[DFT-r2SCAN] SnSi4 (R3m), +1.5% biaxial strain in the (0001) plane, other dimensions held: strain energy = 6.226 meV per atom, mean biaxial stress (tension positive) = 2.815 GPa
[DFT-PBE] Sr2MgWO6 (I4/m), -3.6% biaxial strain in the (001) plane: strain energy = 25.42 meV per atom, mean biaxial stress (tension positive) = -9.047 GPa
[PET-OMat-S (machine-learned potential)] rutile-type NiF2, (001) biaxial strain, ε = +1.6%: strain energy = 3.063 meV per atom, mean biaxial stress (tension positive) = 2.609 GPa
[PBE+U] Ba2SrTi3O9 (No. 8), (001) biaxial strain, ε = +1% (remark: doubtful): strain energy = 2.915 meV per atom, mean biaxial stress (tension positive) = 3.389 GPa
[PET-MAD-S 1.6 (machine-learned potential)] Re3B (No. 63), uniaxial [100] strain of -0.5%: strain energy = 0.318 meV per atom, uniaxial stress (+ tensile, − compressive) = -1.625 GPa
[CHGNet 0.3.0 (machine-learned potential)] V2CN (No. 164), +2% [0001] uniaxial strain, lateral dimensions fixed: strain energy = 5.095 meV per atom, uniaxial stress (+ tensile, − compressive) = 8.428 GPa
[SevenNet-l3i5+D3(BJ) (machine-learned potential)] monoclinic ZnWO4, +2% [010] uniaxial strain, lateral dimensions fixed: strain energy = 2.755 meV per atom, uniaxial stress (+ tensile, − compressive) = 3.789 GPa
[SevenNet-l3i5 (machine-learned potential)] In2GaAl3As6 (No. 8), (010) biaxial strain, ε = -1%: strain energy = 1.731 meV per atom, mean biaxial stress (tension positive) = -1.087 GPa
[PBE+D3(BJ)] MgCdSTe (No. 156), (0001) biaxial strain, ε = +2%: strain energy = 5.039 meV per atom, mean biaxial stress (tension positive) = 1.377 GPa
[Buckingham (force field)] anatase (TiO2), (001) biaxial strain, ε = -1%: strain energy = 3.091 meV per atom, mean biaxial stress (tension positive) = -4.408 GPa
[MACE-MPA-0 (machine-learned potential)] Zn3Al2Ge3N8 (No. 6), uniaxial [100] strain of -2.4%: strain energy = 4.169 meV per atom, uniaxial stress (+ tensile, − compressive) = -4.498 GPa
[SevenNet-0 (machine-learned potential)] In6Se7 (P21/m), +2% uniaxial strain along [100]: strain energy = 1.267 meV per atom, uniaxial stress (+ tensile, − compressive) = 0.755 GPa
[PBE+D3(BJ)] 2H-SnS2, -3% [11-20] uniaxial strain, lateral dimensions fixed: strain energy = 8.574 meV per atom, uniaxial stress (+ tensile, − compressive) = -4.218 GPa
[PBE+D3(BJ)] Bi4AsTe4Cl (No. 12), (100) biaxial strain, ε = -1%: strain energy = 1.358 meV per atom, mean biaxial stress (tension positive) = -0.630 GPa
[DFT-PBE] ordered Cs0.75Rb0.25F (No. 65), uniaxial [100] strain of +1.5%: strain energy = 0.516 meV per atom, uniaxial stress (+ tensile, − compressive) = 0.362 GPa
[SevenNet-0 (machine-learned potential)] In5PAs4 (I-4), -1% biaxial strain in the (001) plane: strain energy = 1.154 meV per atom, mean biaxial stress (tension positive) = -0.652 GPa